Relaxed structures from a DFT study of these cases:
- S on Si's site with added H near the interface of Si3N4 on Si(001)
- S on Si's site near the interface of Si3N4 on Si(001)

They can include metastable forms and reference structures, such as a clean host or a free molecule. Learned potentials proposed many of the starting structures, and made any amorphous part.

A periodic cell (H18N72SSi162), relaxed in r2SCAN:
253
Lattice="11.5491 0 0 0 11.5491 0 0.5542 0.4135 28.1478" pbc="T T T"
N 6.861 3.529 0.022
N 11.401 5.029 0.082
Si 6.567 8.951 0.05
N 6.557 10.64 0.115
H 0.118 5.986 0.281
N 4.044 3.932 0.454
N 4.163 0.227 0.564
Si 9.716 0.457 0.799
Si 9.927 4.556 0.981
Si 9.725 8.465 0.972
Si 2.486 3.461 1.142
Si 5.645 3.798 1.213
Si 2.555 11.521 1.235
Si 2.825 7.725 1.327
Si 5.651 11.418 1.41
Si 5.22 7.832 1.552
Si 9.973 2.366 2.222
Si 2.137 5.66 2.339
Si 9.778 6.387 2.377
Si 5.895 5.805 2.513
Si 9.64 10.202 2.485
Si 5.999 1.918 2.581
Si 2.175 9.639 2.575
Si 2.275 1.805 2.703
Si 5.729 9.681 2.932
Si 8.044 2.157 3.734
Si 0.2 6.047 3.695
Si 0.21 2.143 3.791
Si 7.885 6.044 3.779
Si 0.112 9.881 3.768
Si 3.974 5.766 3.89
Si 7.838 9.843 3.963
Si 4.152 1.925 4.059
Si 3.85 9.73 4.222
Si 0.197 4.104 5.112
Si 7.943 4.074 5.128
Si 0.192 7.915 5.131
Si 0.177 0.219 5.2
Si 7.907 0.265 5.24
Si 4.058 3.923 5.306
Si 3.961 7.694 5.321
Si 7.874 7.877 5.253
Si 4.016 0.116 5.5
Si 9.848 4.054 6.524
Si 9.85 7.839 6.548
Si 9.828 0.173 6.615
Si 2.075 4.024 6.57
Si 6.03 4.024 6.57
Si 2.033 7.835 6.62
Si 5.942 7.827 6.602
Si 2.024 0.195 6.699
Si 6.022 0.18 6.695
Si 9.831 2.152 7.93
Si 9.849 9.742 7.944
Si 2.056 2.148 7.997
Si 5.99 2.141 7.993
Si 2.07 5.921 7.973
Si 5.98 5.924 7.969
Si 9.841 5.938 7.952
Si 5.989 9.741 7.976
Si 2.083 9.756 7.983
Si 4.02 2.147 9.312
Si 7.927 2.149 9.324
Si 4.02 5.937 9.304
Si 7.907 5.936 9.312
Si 7.925 9.698 9.306
Si 4.034 9.761 9.311
Si 11.709 2.154 9.369
Si 0.191 5.913 9.37
Si 0.196 9.744 9.379
Si 7.95 11.686 10.536
Si 4.069 0.168 10.597
Si 11.754 0.189 10.656
Si 4.031 4.057 10.713
Si 7.877 4.07 10.729
Si 4.026 7.831 10.709
Si 7.879 7.802 10.739
Si 11.753 4.043 10.798
Si 11.741 7.807 10.771
Si 6.046 0.218 11.85
Si 2.164 0.197 11.981
Si 9.81 11.677 11.96
Si 5.933 4.007 12.084
Si 9.797 4.067 12.097
Si 2.138 7.814 12.149
Si 5.922 7.802 12.113
Si 9.796 7.779 12.115
Si 2.171 4.061 12.172
Si 5.989 9.881 13.225
Si 5.774 2.017 13.272
Si 9.743 2.06 13.27
Si 2.07 9.849 13.339
Si 9.787 9.764 13.346
Si 2.098 2.067 13.427
Si 5.862 5.876 13.579
Si 9.787 5.914 13.601
Si 2.15 5.929 13.67
Si 7.751 2.019 14.452
Si 4.062 10.142 14.521
Si 11.648 2.019 14.59
Si 7.846 9.756 14.663
Si 11.689 9.791 14.713
Si 7.788 5.849 14.929
Si 11.735 5.926 15.003
S 3.411 2.298 15.228
Si 4.029 6.028 15.207
Si 7.834 11.754 15.886
Si 7.807 3.721 16.037
Si 4.091 8.347 15.956
Si 11.601 11.733 16.026
Si 3.909 0.362 16.121
Si 11.682 3.787 16.093
Si 7.742 7.887 16.135
Si 11.802 7.99 16.242
H 9.577 9.808 17.152
Si 9.642 0.684 17.287
Si 9.746 3.153 17.274
Si 9.703 8.317 17.306
Si 6.011 11.774 17.331
Si 3.934 4.29 17.381
Si 5.877 8.596 17.433
Si 2.31 8.717 17.381
Si 1.94 11.797 17.41
Si 6.163 3.246 17.669
Si 1.747 3.3 17.744
N 6.012 10.206 18.138
N 2.065 10.258 18.275
N 1.571 1.64 18.504
N 6.285 1.576 18.45
N 2.735 7.444 18.521
N 5.615 7.439 18.72
N 9.775 4.002 18.875
N 1.258 4.542 18.944
H 6.404 6.829 18.908
H 11.545 7.19 18.887
H 6.734 10.189 18.869
N 6.671 4.363 18.958
N 3.994 5.071 19.255
Si 4.148 6.883 19.367
Si 9.887 11.163 19.408
Si 1.316 7.346 19.518
N 11.092 9.898 19.457
Si 9.786 8.718 19.613
Si 8.225 4.077 19.691
Si 11.28 4.25 19.769
Si 1.204 10.158 19.799
Si 0.74 1.366 20.065
N 8.709 10.078 20.126
Si 6.418 1.682 20.206
Si 5.384 4.287 20.162
Si 2.391 4.895 20.242
N 10.629 0.868 20.254
H 10.009 1.65 20.437
N 1.604 8.733 20.54
N 7.813 2.626 20.626
N 5.095 2.704 20.678
N 0.48 2.931 20.664
N 1.712 6.341 20.797
H 4.005 10.291 20.847
N 1.556 11.535 20.824
N 9.274 7.761 20.991
H 6.136 8.707 20.991
N 8.377 5.052 21.111
N 4.114 7.135 21.132
N 10.931 5.072 21.281
N 5.984 0.559 21.489
H 6.501 5.802 21.548
Si 2.547 7.728 21.513
N 5.746 5.129 21.605
Si 8.336 9.217 21.608
Si 9.582 6.158 21.696
N 6.606 9.21 21.742
N 3.093 4.379 21.751
N 3.98 10.399 21.864
Si 8.295 3.585 22.009
Si 4.882 1.79 22.142
Si 11.237 3.494 22.054
Si 4.264 5.706 22.195
Si 2.642 11.473 22.221
N 3.167 1.578 22.339
Si 5.692 10.571 22.287
N 9.778 2.775 22.389
H 11.588 8.776 22.491
Si 2.503 3.108 22.805
H 11.026 11.567 22.796
N 11.308 7.973 23.044
N 2.419 8.076 23.102
N 0.825 3.051 23.211
N 8.961 9.536 23.234
N 9.294 6.418 23.429
N 7.984 3.805 23.718
N 5.442 2.029 23.797
Si 9.82 8.085 23.835
N 2.103 10.837 23.8
N 10.896 11.519 23.807
N 8.224 0.939 23.852
Si 9.103 2.41 23.912
N 4.222 5.946 23.893
Si 1.107 7.431 23.926
N 6.05 10.822 23.993
N 1.365 5.787 24.071
H 4.447 7.924 24.225
Si 9.232 11.078 24.177
N 3.097 3.535 24.334
Si 2.675 9.247 24.311
Si 6.59 0.878 24.436
H 0.604 5.271 24.506
Si 8.393 5.324 24.487
Si 2.829 5.2 24.735
N 4.309 8.822 24.678
Si 11.989 2.743 24.835
Si 0.804 11.539 24.77
N 7.044 6.301 24.879
Si 5.496 5.643 25.008
N 10.282 2.51 25.072
Si 4.469 2.794 25.051
N 1.412 8.432 25.318
Si 5.564 9.768 25.283
N 1.303 1.487 25.522
N 10.105 8.398 25.554
N 5.238 4.139 25.772
N 11.953 4.087 25.892
N 8.814 10.835 25.852
N 9.119 4.882 26.013
N 11.899 10.713 26.143
N 6.581 1.009 26.178
N 3.929 1.733 26.299
Si 10.313 3.723 26.251
N 6.986 8.839 26.276
Si 11.672 9.036 26.262
Si 6.769 7.077 26.44
Si 8.824 9.224 26.356
N 2.818 5.33 26.471
N 4.746 10.582 26.509
N 5.19 6.518 26.556
Si 2.312 1.716 26.935
Si 5.04 0.636 26.993
H 4.049 10.036 26.999
Si 8.007 11.939 27.027
Si 4.447 5.058 27.062
Si 1.42 4.574 27.154
H 10.279 3.254 27.633
Si 8.587 5.083 27.684
N 7.792 6.582 27.681
Si 12.004 11.077 27.825
N 9.043 1.328 27.892
N 2.063 3.181 27.929
H 3.003 8.324 28.042
N 11.61 9.246 28.025
N 2.046 11.883 27.988
H 7.759 2.976 28.12
H 8.378 7.312 28.076
N 8.848 9 28.064

A periodic cell (H18N72SSi162, charge +2), relaxed in HSE06:
253
Lattice="11.5491 0 0 0 11.5491 0 0.5542 0.4135 28.1478" pbc="T T T"
N 6.869 3.527 0.036
Si 6.564 8.942 0.041
N 11.417 5.007 0.108
N 6.55 10.629 0.121
H 0.088 5.984 0.251
N 4.048 3.942 0.465
N 4.157 0.218 0.572
Si 9.712 0.449 0.804
Si 9.933 4.542 0.985
Si 9.724 8.467 0.966
Si 2.494 3.461 1.146
Si 5.647 3.797 1.216
Si 2.551 11.517 1.239
Si 2.822 7.719 1.351
Si 5.643 11.405 1.413
Si 5.217 7.827 1.56
Si 9.968 2.357 2.223
Si 2.131 5.654 2.349
Si 9.778 6.382 2.372
Si 5.892 5.8 2.515
Si 9.637 10.198 2.488
Si 5.992 1.909 2.579
Si 2.17 9.636 2.587
Si 2.272 1.802 2.707
Si 5.72 9.672 2.938
Si 8.037 2.148 3.729
Si 0.187 6.042 3.702
Si 0.202 2.136 3.793
Si 7.882 6.04 3.773
Si 0.101 9.871 3.776
Si 3.97 5.761 3.889
Si 7.832 9.837 3.96
Si 4.149 1.92 4.06
Si 3.843 9.727 4.229
Si 0.179 4.098 5.112
Si 7.931 4.068 5.118
Si 0.164 7.908 5.146
Si 0.162 0.212 5.202
Si 7.897 0.259 5.233
Si 7.858 7.871 5.246
Si 4.047 3.917 5.303
Si 3.95 7.686 5.319
Si 4.005 0.113 5.502
Si 9.826 4.046 6.522
Si 9.809 0.165 6.616
Si 2.061 4.02 6.561
Si 6.021 4.02 6.558
Si 2.018 7.829 6.612
Si 5.933 7.821 6.597
Si 9.81 7.833 6.567
Si 2.01 0.188 6.694
Si 6.014 0.171 6.69
Si 9.808 2.144 7.926
Si 2.033 2.144 7.984
Si 5.976 2.138 7.978
Si 2.049 5.916 7.96
Si 5.966 5.916 7.96
Si 9.808 5.921 7.961
Si 2.059 9.747 7.972
Si 5.973 9.735 7.971
Si 9.804 9.744 7.961
Si 4.004 2.144 9.286
Si 7.9 2.143 9.322
Si 4.004 5.946 9.28
Si 7.871 5.923 9.332
Si 4.014 9.737 9.291
Si 7.878 9.706 9.346
Si 11.687 2.144 9.355
Si 11.718 5.908 9.356
Si 11.716 9.716 9.36
Si 4.01 0.156 10.553
Si 7.901 0.166 10.585
Si 11.697 0.162 10.613
Si 7.86 4.041 10.749
Si 3.992 4.061 10.673
Si 4.007 7.822 10.707
Si 11.721 4.037 10.774
Si 7.858 7.79 10.76
Si 11.725 7.79 10.766
Si 2.103 11.685 11.913
Si 5.941 11.695 11.871
Si 9.791 11.659 11.967
Si 2.142 4.086 12.131
Si 5.867 4.088 12.082
Si 9.79 4.072 12.106
Si 2.123 7.791 12.142
Si 5.895 7.785 12.123
Si 9.788 7.766 12.116
Si 5.898 2.05 13.228
Si 2.126 2.038 13.277
Si 9.802 2.054 13.256
Si 9.787 9.748 13.348
Si 2.054 9.827 13.325
Si 5.981 9.838 13.274
Si 5.847 5.895 13.641
Si 9.79 5.913 13.612
Si 2.148 5.916 13.677
Si 7.833 2.017 14.542
Si 4.037 10.048 14.531
Si 11.739 2.016 14.609
S 4.029 2.103 14.629
Si 7.862 9.731 14.677
Si 11.691 9.774 14.709
Si 7.804 5.854 14.946
Si 11.743 5.93 15.008
Si 4.008 5.986 15.253
Si 7.869 11.714 15.917
Si 4.102 8.288 15.976
Si 11.609 11.718 16.017
Si 3.997 0.323 16.064
Si 7.832 3.746 16.082
Si 11.714 3.793 16.099
Si 7.767 7.882 16.163
Si 11.816 7.993 16.251
H 9.604 9.829 17.127
Si 9.677 0.684 17.302
Si 9.779 3.145 17.294
Si 9.732 8.341 17.322
Si 1.943 0.282 17.384
Si 3.969 4.299 17.433
Si 5.892 8.579 17.441
Si 2.329 8.717 17.375
Si 6.054 11.759 17.36
Si 6.186 3.227 17.703
Si 1.748 3.316 17.783
N 6.026 10.19 18.137
N 2.121 10.292 18.228
N 6.304 1.565 18.462
N 1.594 1.654 18.486
N 2.75 7.436 18.502
N 5.619 7.429 18.717
N 9.794 3.997 18.875
N 1.27 4.558 18.943
H 11.567 7.212 18.865
H 6.706 10.165 18.904
N 6.685 4.354 18.966
H 6.423 6.871 18.976
N 4.001 5.057 19.231
Si 4.153 6.878 19.368
N 11.147 9.902 19.423
Si 9.939 11.161 19.418
Si 1.337 7.356 19.508
Si 9.833 8.727 19.63
Si 8.243 4.076 19.703
Si 11.291 4.252 19.781
Si 1.258 10.178 19.775
Si 0.779 1.373 20.071
N 8.772 10.085 20.137
N 10.675 0.878 20.238
Si 6.438 1.687 20.232
Si 5.398 4.279 20.177
Si 2.394 4.903 20.259
H 10.055 1.637 20.496
N 1.658 8.748 20.502
N 7.832 2.633 20.631
N 5.111 2.7 20.687
N 0.517 2.943 20.662
N 1.718 6.354 20.791
N 1.609 11.547 20.8
H 4.038 10.314 20.858
N 9.305 7.767 20.989
H 6.159 8.705 21.012
N 8.4 5.057 21.112
N 4.12 7.124 21.121
N 10.946 5.069 21.283
N 6.006 0.566 21.502
H 6.528 5.792 21.549
Si 2.562 7.738 21.51
N 5.756 5.14 21.596
Si 8.371 9.225 21.618
N 3.114 4.383 21.744
Si 9.604 6.166 21.71
N 6.643 9.235 21.731
N 4.009 10.41 21.873
Si 8.326 3.591 22.016
Si 11.259 3.493 22.061
Si 4.901 1.788 22.162
Si 4.276 5.706 22.2
Si 2.67 11.478 22.232
N 3.185 1.584 22.339
Si 5.719 10.578 22.305
N 9.801 2.764 22.38
H 11.601 8.783 22.529
Si 2.522 3.111 22.812
H 11.03 11.576 22.812
N 11.317 7.956 23.041
N 2.425 8.086 23.095
N 0.847 3.057 23.211
N 8.989 9.541 23.237
N 9.299 6.424 23.432
N 8.018 3.806 23.713
N 5.457 2.024 23.81
Si 9.835 8.086 23.843
N 2.107 10.846 23.792
N 10.904 11.53 23.82
N 8.24 0.943 23.867
Si 9.127 2.407 23.915
N 4.238 5.946 23.894
Si 1.122 7.429 23.929
N 6.074 10.819 24.005
N 1.389 5.787 24.078
H 4.443 7.927 24.24
Si 9.245 11.08 24.195
N 3.116 3.534 24.336
Si 2.679 9.257 24.308
Si 6.606 0.875 24.454
H 0.635 5.276 24.53
Si 8.408 5.324 24.496
Si 2.849 5.198 24.745
N 4.313 8.835 24.673
Si 12.012 2.754 24.841
Si 0.815 11.549 24.776
N 7.055 6.292 24.89
Si 5.505 5.641 25.017
N 10.307 2.527 25.067
Si 4.481 2.788 25.064
N 1.415 8.445 25.307
Si 5.574 9.766 25.293
N 1.319 1.492 25.525
N 10.113 8.407 25.555
N 5.239 4.14 25.778
N 11.97 4.097 25.894
N 8.814 10.833 25.862
N 9.131 4.885 26.021
N 11.911 10.72 26.146
N 6.584 1.003 26.19
N 3.938 1.727 26.308
Si 10.331 3.73 26.257
N 6.991 8.834 26.283
Si 11.676 9.047 26.258
Si 6.778 7.07 26.447
Si 8.829 9.223 26.361
N 2.828 5.33 26.479
N 4.756 10.574 26.518
N 5.198 6.515 26.555
Si 2.323 1.715 26.945
Si 5.046 0.626 27.002
H 4.048 10.031 26.992
Si 8.006 11.932 27.042
Si 4.453 5.057 27.069
Si 1.433 4.57 27.164
H 10.289 3.24 27.635
Si 8.59 5.078 27.689
N 7.794 6.578 27.695
Si 12.004 11.078 27.827
N 9.037 1.321 27.908
N 2.079 3.18 27.937
N 11.606 9.255 28.02
N 2.04 11.887 27.999
H 7.765 2.974 28.133
H 8.386 7.31 28.075
H 2.996 8.316 28.069
N 8.846 8.993 28.066

A periodic cell (H18N72SSi162, charge +1, net moment 1 μB), relaxed in HSE06:
253
Lattice="11.5491 0 0 0 11.5491 0 0.5542 0.4135 28.1478" pbc="T T T"
N 6.865 3.527 0.036
Si 6.562 8.941 0.04
N 11.412 5.006 0.104
N 6.548 10.629 0.12
H 0.092 5.979 0.261
N 4.044 3.942 0.463
N 4.153 0.217 0.569
Si 9.709 0.449 0.806
Si 9.93 4.541 0.985
Si 9.722 8.466 0.966
Si 2.49 3.464 1.147
Si 5.643 3.797 1.217
Si 2.547 11.52 1.239
Si 2.817 7.722 1.353
Si 5.638 11.406 1.412
Si 5.212 7.828 1.558
Si 9.962 2.356 2.228
Si 2.126 5.656 2.353
Si 9.773 6.381 2.374
Si 5.884 5.8 2.514
Si 9.632 10.197 2.489
Si 5.984 1.909 2.58
Si 2.164 9.639 2.59
Si 2.266 1.804 2.708
Si 5.712 9.674 2.936
Si 8.028 2.15 3.732
Si 0.181 6.043 3.708
Si 0.196 2.137 3.798
Si 7.873 6.039 3.771
Si 0.095 9.872 3.782
Si 3.965 5.762 3.893
Si 7.822 9.841 3.958
Si 4.141 1.922 4.064
Si 3.838 9.729 4.232
Si 0.171 4.098 5.121
Si 7.92 4.07 5.122
Si 0.154 0.213 5.209
Si 7.886 0.26 5.237
Si 0.154 7.91 5.154
Si 7.839 7.872 5.24
Si 4.038 3.919 5.309
Si 3.941 7.688 5.322
Si 3.996 0.116 5.506
Si 9.813 4.048 6.528
Si 9.795 0.168 6.62
Si 2.053 4.02 6.571
Si 6.011 4.021 6.568
Si 2.012 7.829 6.619
Si 5.921 7.823 6.605
Si 9.785 7.835 6.559
Si 2.003 0.19 6.702
Si 6.004 0.174 6.697
Si 9.795 2.146 7.934
Si 2.024 2.145 7.996
Si 5.964 2.139 7.99
Si 2.04 5.917 7.971
Si 5.953 5.918 7.971
Si 9.786 5.931 7.957
Si 2.05 9.747 7.98
Si 5.957 9.738 7.981
Si 9.776 9.741 7.955
Si 3.994 2.144 9.304
Si 7.888 2.145 9.336
Si 3.996 5.939 9.3
Si 7.857 5.921 9.345
Si 11.694 5.918 9.345
Si 4.003 9.748 9.309
Si 11.687 9.708 9.342
Si 11.673 2.147 9.361
Si 7.86 9.718 9.36
Si 3.988 0.164 10.585
Si 7.87 0.176 10.612
Si 11.671 11.693 10.589
Si 3.98 4.055 10.702
Si 3.999 7.825 10.715
Si 7.84 4.041 10.768
Si 11.705 4.057 10.762
Si 7.849 7.795 10.767
Si 11.716 7.795 10.762
Si 5.915 0.178 11.918
Si 2.05 11.711 11.901
Si 9.782 11.665 11.967
Si 2.104 4.077 12.124
Si 5.855 4.057 12.12
Si 9.784 4.068 12.106
Si 2.113 7.804 12.147
Si 5.89 7.789 12.133
Si 9.784 7.77 12.12
Si 2.044 2.047 13.245
Si 5.905 2.05 13.345
Si 9.805 2.054 13.265
Si 5.977 9.842 13.282
Si 2.056 9.851 13.316
Si 9.788 9.754 13.351
Si 5.848 5.893 13.642
Si 9.792 5.91 13.609
Si 2.145 5.915 13.662
Si 7.873 2.01 14.542
Si 4.035 10.088 14.537
Si 11.723 2.018 14.582
Si 7.865 9.736 14.682
Si 11.7 9.786 14.708
S 4.327 2.201 14.929
Si 7.809 5.844 14.946
Si 11.749 5.928 15.006
Si 4.009 5.998 15.247
Si 7.878 11.716 15.93
Si 4.119 8.313 15.973
Si 11.64 11.735 16.011
Si 4.077 0.34 16.104
Si 7.845 3.736 16.083
Si 11.722 3.784 16.088
Si 7.778 7.875 16.156
Si 11.827 7.996 16.244
H 9.608 9.825 17.139
Si 9.701 0.682 17.295
Si 9.792 3.146 17.29
Si 9.742 8.335 17.316
Si 1.988 0.29 17.375
Si 3.991 4.287 17.409
Si 2.343 8.721 17.371
Si 6.072 11.72 17.394
Si 5.917 8.569 17.451
Si 6.185 3.214 17.685
Si 1.762 3.318 17.771
N 6.103 10.155 18.185
N 2.133 10.294 18.228
N 6.316 1.556 18.471
N 1.612 1.657 18.487
N 2.761 7.439 18.504
N 5.633 7.393 18.705
N 9.803 3.994 18.879
N 1.278 4.556 18.94
H 6.407 6.763 18.882
H 11.575 7.216 18.864
H 6.843 10.115 18.894
N 6.692 4.345 18.963
N 4.005 5.055 19.239
Si 4.162 6.87 19.364
N 11.158 9.898 19.427
Si 9.952 11.16 19.407
Si 1.347 7.358 19.503
Si 9.844 8.723 19.624
Si 8.248 4.072 19.699
Si 11.301 4.252 19.776
Si 1.27 10.178 19.767
Si 0.79 1.374 20.061
N 8.783 10.083 20.134
N 10.688 0.873 20.24
Si 6.445 1.688 20.229
Si 5.405 4.277 20.168
Si 2.405 4.904 20.251
H 10.064 1.64 20.464
N 1.666 8.749 20.503
N 7.838 2.631 20.636
N 5.117 2.7 20.69
N 0.522 2.941 20.66
N 1.725 6.354 20.787
N 1.617 11.547 20.797
H 4.039 10.301 20.861
N 9.315 7.767 20.991
H 6.177 8.724 20.989
N 8.405 5.056 21.11
N 4.128 7.125 21.122
N 10.953 5.068 21.283
N 6.013 0.569 21.507
H 6.526 5.795 21.54
Si 2.57 7.735 21.505
N 5.762 5.135 21.595
Si 8.38 9.226 21.611
N 3.113 4.384 21.746
Si 9.608 6.163 21.705
N 6.651 9.236 21.728
N 4.014 10.409 21.875
Si 8.329 3.592 22.014
Si 11.263 3.491 22.055
Si 4.906 1.789 22.16
Si 4.281 5.704 22.194
Si 2.673 11.479 22.225
N 3.19 1.584 22.342
Si 5.725 10.579 22.299
N 9.805 2.768 22.385
H 11.603 8.774 22.513
Si 2.524 3.111 22.808
H 11.03 11.58 22.81
N 11.32 7.959 23.042
N 2.428 8.085 23.092
N 0.849 3.056 23.21
N 8.991 9.542 23.236
N 9.302 6.423 23.432
N 8.018 3.807 23.714
N 5.458 2.025 23.811
Si 9.836 8.086 23.839
N 2.11 10.847 23.791
N 10.905 11.531 23.818
N 8.241 0.943 23.869
Si 9.128 2.408 23.914
N 4.24 5.944 23.891
Si 1.125 7.43 23.925
N 6.077 10.817 24.003
N 1.39 5.789 24.078
H 4.445 7.928 24.236
Si 9.246 11.08 24.193
N 3.115 3.533 24.335
Si 2.681 9.258 24.303
Si 6.606 0.875 24.451
H 0.635 5.277 24.525
Si 8.41 5.324 24.493
Si 2.85 5.198 24.741
N 4.313 8.833 24.673
Si 12.012 2.753 24.837
Si 0.817 11.548 24.772
N 7.056 6.29 24.89
Si 5.506 5.639 25.015
N 10.308 2.524 25.068
Si 4.48 2.787 25.062
N 1.417 8.446 25.305
Si 5.574 9.766 25.289
N 1.318 1.492 25.524
N 10.113 8.406 25.554
N 5.238 4.139 25.778
N 11.969 4.097 25.892
N 8.815 10.833 25.861
N 9.131 4.883 26.021
N 11.912 10.721 26.143
N 6.584 1.001 26.189
N 3.937 1.727 26.306
Si 10.332 3.729 26.256
N 6.991 8.833 26.281
Si 11.676 9.047 26.255
Si 6.778 7.069 26.446
Si 8.829 9.222 26.36
N 2.827 5.33 26.476
N 4.755 10.573 26.515
N 5.198 6.514 26.554
Si 2.322 1.716 26.943
Si 5.045 0.625 27
H 4.048 10.03 26.989
Si 8.005 11.931 27.041
Si 4.451 5.057 27.067
Si 1.432 4.571 27.161
H 10.292 3.24 27.635
Si 8.589 5.077 27.689
N 7.794 6.577 27.693
Si 12.001 11.079 27.825
N 9.035 1.32 27.908
N 2.077 3.181 27.935
N 11.603 9.256 28.017
N 2.038 11.888 27.997
H 7.761 2.974 28.134
H 8.384 7.309 28.076
H 2.992 8.318 28.071
N 8.844 8.993 28.064
